Sc12ZrAl3 in P4/mmm, neutral Al interstitial, 32-atom cell, from the pure elements
functional: r²SCAN
formation energy: 1.51 eV